Simulation summary

Mo_Si at the (131) twin boundary in C54 TiSi2, most stable site, one solute atom per 0.73 nm², with a the shortest axis and c the longest
functional: r²SCAN
closest Mo-Si separation at the solute atom: 2.41 Å
closest Mo-Ti separation at the solute atom: 2.71 Å
Q_Bader(Mo solute): -0.02 e
Voronoi volume of the Mo solute: 14.8 Å3

a Ga dangling bond (backed by three N) near the interface of SiO2 on the polar faces of Al0.25Ga0.75N, 0.6 Å into the Al0.25Ga0.75N from interface 1, the metal face, (0001), of Al0.25Ga0.75N against SiO2, total charge 0, reaction: among the atoms of Ga• + H2O, a step that breaks Ga-O and O-H and forms Al-O, Ga-H, Ga-O and Ga-O
functional: HISS
remark: one path at one site in one model; an end point may not be fully relaxed; may include a change elsewhere in the stack; the end is hardly a minimum; the reactants have a lower arrangement; the products have a lower arrangement; not checked against measurements
ΔE_rxn: 1.97 eV

β-Ga2O3 (C2/m), Sn on Ga's site next to a vacancy of O, on the Ga site with 4 O neighbours at a mean 1.84 Å and the O site with 3 Ga neighbours at a mean 1.91 Å, net spin 1 μB at charge +2 and 0 μB at charge +1, in a metastable form at charge +2
functional: HSE
remark: one charge is never the lowest (negative U); the pair isn't bound at some charges; such energies were too low in their lab check
photon energy of vertical emission on electron capture at charge +2, if radiative: 2.04 eV
vertical optical transition energy for electron ionization at q = +1: 4.02 eV

MgSe4Zn3 (P-43m), Ag on the Zn site, an ordered alloy
functional: r²SCAN
remark: this charge state isn't settled
net atomic charge of Ag from Bader analysis, defect charge state +1: 0.40 e

cluster of 4 Mg atoms on Si(111) with each top Si atom bonded to one CH3, unreacted with the surface
functional: r²SCAN+rVV10
remark: this method missed its lab check
E(heaped or upright) − E(flat-lying): -0.63 eV

(-111) surface of HfF4, reaction Hf(NMe2)* + F* + HNMe2(g) → Hf(NMe2)2* + HF(g) at a top Hf atom (originally bonded to 6 F), 1.78 nm² cell
functional: ωB97M-V//r²SCAN+rVV10
remark: not checked against measurements; a state may be metastable
ΔE_rxn for the ligand-uptake step: 0.91 eV

diffusion of subsurface N toward the Sc-terminated ScSi(010) surface, axes c < a < b, the most weakly bound atom of an adsorbed layer of 5.2 N atoms/nm² (3 per cell), with the others left on the surface, from its most stable site 2.15 to 4.3 Å deep to that up to 2.15 Å deep
functional: r²SCAN+rVV10 + harmonic transition-state theory on rescaled rev-vdW-DF2 geometries and vibrations
remark: not checked against measurements
log₁₀ rate constant (s⁻¹) at 200 °C: -0.8
log₁₀ rate constant (s⁻¹) at 300 °C: 1.6
log₁₀ rate constant (s⁻¹) at 400 °C: 3.3

gaseous WCl5(OtBu), name: (tert-butoxo)pentachlorotungsten
functional: binary-encounter-Bethe (BEB) theory on G0W0 levels//ωB97X-D3(BJ)
remark: not checked against measurements
total EI cross section (12 eV): 0.880 Å²
total EI cross section (15 eV): 4.79 Å²
total EI cross section (20 eV): 13.2 Å²
total EI cross section (30 eV): 24.5 Å²
total EI cross section (50 eV): 33.5 Å²
total EI cross section (70 eV): 35.2 Å²

non-polar orthorhombic (Pbcn) HfO2 with Se on 3.12% of the anion sites, stress-free, Hf32O62Se2 cell
functional: LDA
remark: not checked against measurements
E − E_Pca2_1: 72.1 meV per formula unit

Ru2Si (Pnma), off-center substitutional N at the Si site
functional: GGA-PBEsol
remark: not checked against measurements
E_f − E_f,min for N sites, Ru-rich limit bounded by zero native defect formation energy: 0.20 eV
E_f − E_f,min for N sites, Si-rich limit bounded by zero native defect formation energy: 1.55 eV
relative formation energy of N (most stable site = 0) at chemical potentials midway between the two limits: 0.87 eV

elementary step SiHCl3* → SiHCl2* + Cl* on Mo3Si(110) (Si termination) with CO pre-adsorbed at 3.0 per nm², 1.35 nm² cell
functional: rev-vdW-DF2
remark: this method missed its lab check on clean surfaces' barriers; any barrier to entering the layer is left out; DFT didn't follow the whole path
apparent activation barrier, referenced to the gas-phase reactant: -0.46 eV

elementary step TiF4* → TiF3* + F* on Al3Ti(110) (Al termination) with CH3 pre-adsorbed at 7.1 per nm², 1.4 nm² cell
functional: rev-vdW-DF2
remark: this method missed its lab check on clean surfaces' barriers; the surface itself rearranges; the layer rearranges into a lower form than its reference; an adsorbed state may be short-lived; the layer has a lower arrangement that the search missed; counts from the reactant's rearranged layer; the top may be too high, as its layer is in a higher form than the reactant's; the search may have missed a lower arrangement of the layer; the layer is metastable
E_a from the adsorbed reactant: 1.16 eV

Al3Hf (I4/mmm), one added atom of hafnium, having taken the site of one Al, which it pushed off, D022 structure
functional: r²SCAN + dilute-defect thermodynamics
remark: not checked against measurements; may not be converged with the cell's size
effective E_f of the defect in stoichiometric material at low T: 1.99 eV

HCHO on Ir(111) with 1.9 hfac nm⁻² preadsorbed, 1.61 nm² cell, hfac: hexafluoroacetylacetonate
functional: r²SCAN+rVV10//rev-vdW-DF2
remark: the same calculation in rev-vdW-DF2 missed its lab check on clean surfaces; an adsorbed state may be short-lived; the clean surface's cell may differ in width
change in E_ads with respect to the pristine surface (positive = less strongly bound): 0.02 eV

amorphous indium gallium zinc oxide with an atomic ratio of In:Ga:Zn = 10:1:1, In atom (bonded to 5 O; 3.47 Å from the defect) at an O vacancy (charge +2; the missing O was bonded to 2 In and 1 Zn; nearest metals Zn at 1.7 Å, In at 2.5 Å, In at 2.6 Å, In at 3.4 Å and In at 3.5 Å)
functional: r²SCAN
remark: such values missed their lab check, which had only other elements; a learned potential made the glass; the sign means little, as η is near 1
nuclear quadrupole interaction constant C_Q(¹¹⁵In): 103 MHz
asymmetry η_Q of the quadrupole coupling tensor: 0.92

hydroxylated monoclinic HfO2(-111), with 2.3 terminal OH and 2.3 bridging OH per nm², O atom (in C6H15O3Ti; bonded to C and Ti, and to Hf of the surface) of the adsorbed product of the step O-Ti(OiPr)3* + H2O → O-Ti(OH)(OiPr)2* + iPrOH (earlier: Ti(OiPr)4 binds at O-H and loses OiPr as iPrOH), coverage 0.76 per nm²
functional: HSE06 ΔSCF on r²SCAN+rVV10 geometries
remark: not checked against measurements; the product may have lower forms
O 1s core-level shift (CLS) vs. O bonded to C and Ti in gas-phase Ti(OiPr)4: 0.18 eV

SiH2I2 on the Si-terminated (112) surface of tetragonal MoSi2 bearing 2.4 (CH3)3CN species per nm², 1.65 nm² cell
functional: rev-vdW-DF2
I–Si bond length in the adsorbate: 2.46 Å
longest Si–H bond in the adsorbed species: 1.49 Å

In on Si's site near the interface of amorphous SiO2 on amorphous InGaZnO4, 0.2 Å into the amorphous SiO2 from interface 1, at a site bonded to 4 O, Fermi level at the VBM of amorphous InGaZnO4, against tetragonal In and Si
functional: HISS
remark: one site in one model; a charge may be bound only by the small cell; a hybrid's energy for a metal is a doubtful reference; not checked against measurements
defect formation energy in charge state +1: 6.17 eV

W-N scission by HCl at an oxidized W nitride surface (aqueous, cluster model WO2(OH)-NHWO2OH), 3 further explicit waters, etchant at 1 mol/L, its parts already together, a path on which the metal first binds the new group
functional: r²SCAN-D4/SMD//B3LYP-D4
remark: this method missed its lab check; includes the metal's uptake of water; the metal may hold too few waters; forms with a further bridge, which can be much lower, were left out
reactant-complex free energy at 25 °C, referenced to the free reactants: -40.2 kJ mol⁻¹
Gibbs free energy of the first transition state (W-Cl bond formation) relative to the separated reactants at 25 °C: -20.3 kJ mol⁻¹
relative free energy of the pre-cleavage intermediate carrying a new non-aqua ligand on the metal (25 °C, sum of isolated reactants set to zero): -51.0 kJ mol⁻¹
ΔG_TS2 relative to the free reactants (W-N breaking, T = 25 °C): -31.3 kJ mol⁻¹
relative Gibbs energy of the post-reaction complex (25 °C, separated reactants as zero): -102.9 kJ mol⁻¹

α-cristobalite SiO2(101) with 4.9 single silanols per nm², band of the Ru-C stretch of C bonded to O and Ru (one mode per cell) at the reacting site after the step O-Ru(C5H5)(CO)2* + H2O → O-Ru(OH)(CO)2* + CpH (earlier: RuCpEt(CO)2 binds at O-H and loses Et as C2H6), 1.6 nm² cell
functional: GGA-PBEsol
remark: not checked against measurements; the product may have lower forms
surface-normal component of the infrared intensity per cell: 0.7 km/mol

non-crystalline In-Zn oxide of metal composition In:Zn = 5:1, O atom (neighbours Zn at 1.86 Å (which has 4 O), In at 2.03 Å (5 O), In at 2.12 Å (5 O); 2.11 Å from the defect) at an O vacancy (charge +2; the missing O was bonded to 3 In; nearest metals In at 2.1 Å, In at 2.1 Å, In at 2.7 Å, Zn at 3.0 Å and In at 3.8 Å)
functional: r²SCAN
remark: such values missed their lab check; a learned potential made the glass
C_Q (e²qQ/h) of ¹⁷O: 3.10 MHz
asymmetry η_Q of the quadrupole coupling tensor: 0.38

CHf (Fm-3m), In on the Hf site, rich limits set by the pure elements or spontaneous vacancies, ignoring other compounds
functional: optB86b-vdW on r²SCAN geometries
remark: not checked against measurements
solution energy of In under Hf-rich conditions, relative to bulk In: 5.67 eV
solution energy of In under C-rich conditions, relative to bulk In: 4.25 eV

Ho-doped tetragonal (P42/nmc) Hf0.5Zr0.5O2 with Ho on 12.5% of cation sites and compensating vacancies on 3.12% of O sites, stress-free, one quasi-random Hf14Zr14Ho4O62 cell
functional: HSE06 on r²SCAN+rVV10 geometries
remark: the same calculation in r2SCAN+rVV10 missed its lab check
E − E_Pca2_1: -10.7 meV per formula unit

Al(C2H5)Br2* on Al-terminated D0₂₃ (tI16) ZrAl3(110)
functional: rev-vdW-DF2
remark: this method missed its lab check on binding energies
harmonic-oscillator adsorption free energy at 10 Pa, 200 °C: -0.72 eV
harmonic-oscillator adsorption free energy at 10 Pa, 300 °C: -0.45 eV
harmonic-oscillator adsorption free energy at 10 Pa, 400 °C: -0.17 eV

non-crystalline Ga-Zn oxide of metal composition Ga:Zn = 2:1, Ga atom (bonded to 4 O; 3.91 Å from the defect) at interstitial H (charge -1; as a hydroxyl; nearest metals Ga at 2.5 Å, Ga at 2.7 Å, Ga at 3.1 Å, Ga at 3.3 Å and Ga at 3.3 Å)
functional: r²SCAN
remark: not checked against measurements; a learned potential made the glass; metals trap two of the electrons; includes a lasting rearrangement of the glass; without the cell's charged background, about 0.2 eV higher per unit of positive charge; with the core hole its sign may differ
Ga 1s binding energy shift without final-state effects, relative to the Ga average in the defect-free film: -0.15 eV
initial-state gallium 1s core-electron binding energy minus that of the same atom without the defect: 0.03 eV

amorphous In-Ga-Zn oxide (In:Ga:Zn = 1:4:1), In atom (bonded to 5 O; 3.41 Å from the defect) at interstitial H (charge -1; as a hydroxyl; nearest metals Ga at 2.4 Å, In at 2.7 Å, Ga at 3.0 Å, Ga at 3.3 Å and Ga at 3.4 Å)
functional: r²SCAN
remark: such values missed their lab check, which had only other elements; a learned potential made the glass; metals trap two of the electrons, and in HSE06 such forms are almost never as stable as charge +1; includes a lasting rearrangement of the glass
nuclear quadrupole interaction constant C_Q(¹¹⁵In): 163 MHz
asymmetry η_Q of the quadrupole coupling tensor: 0.30

zinc blende AlN co-doped with 16.7% Mg and 16.7% Sn on the cation sites, stress-free, one quasi-random Al32Mg8Sn8N48 cell
functional: r²SCAN+rVV10
mean net Bader charge of Al: 2.49 e
mean net Bader charge of Sn: 1.98 e
mean net Bader charge of Mg: 1.69 e
mean net Bader charge of N: -2.27 e

gas-phase dissociative electron attachment e⁻ + MoCl4(NCMe) → MoCl3(NCMe)⁻ (rearranged) + Cl, NCMe: acetonitrile
functional: ωB97M-V//ωB97X-D3(BJ)
remark: not checked against measurements
thermochemical threshold E_th(0 K): 0.85 eV

cation-codoped polar orthorhombic HfO2 containing La (6.25% of cation sites) and Ta (6.25% of cation sites), clamped to the polar phase's (001) plane at 0% biaxial strain, in its own lowest orientation, one quasi-random Hf28La2Ta2O64 cell
functional: r²SCAN+rVV10
remark: not checked against measurements
min(a_pc, b_pc, c_pc): 5.058 Å
b_pc (a_pc ≤ b_pc ≤ c_pc): 5.080 Å
longest pseudocubic lattice constant: 5.255 Å

NNb2 (P-31m), bound F–vacancy pair, with the vacancy on the Nb site,, F next to 3 Nb and 3 N, including the vacancy's formation, F taken from HF with release of H2, removed Nb referred to the pure element
functional: r²SCAN+rVV10 on rescaled r²SCAN geometries
remark: not checked against measurements
solution energy E_sol excluding zero-point energy: 2.57 eV
E_sol incl. r2SCAN ZPE: 2.52 eV

BN (F-43m), C on the B site complexed with C on the B site, in its lowest form at each charge
functional: r²SCAN
remark: the pair may not be bound; not checked against measurements
(+/2+) defect level above the top of the valence band: 3.24 eV
∂(ε(+2/+1) − E_VBM)/∂P: 11 meV/GPa
shift per unit pressure of the (+2/+1) trap depth measured from the conduction band edge, E_C − E_T: -8 meV/GPa

TiN(111), with a full layer of NH in the places of the next N, Ti atom (in C9H21O3Ti; bonded to 3 O, and to N of the surface) of the adsorbed product of the step N-H* + Ti(OiPr)4 → N-Ti(OiPr)3* + iPrOH, coverage 1.08 per nm²
functional: r²SCAN ΔSCF on r²SCAN+rVV10 geometries
remark: its lab check passed, but had no case like this; an idealized termination; the product may have lower forms; less sure for a transition metal in a compound
Ti 2p3/2 chemical shift referenced to the substrate's own Ti 2p3/2 line: 1.39 eV
initial-state contribution to the Ti 2p3/2 core-level shift relative to the substrate peak: 0.87 eV
relaxation contribution to the Ti 2p3/2 chemical shift with respect to the substrate peak: 0.52 eV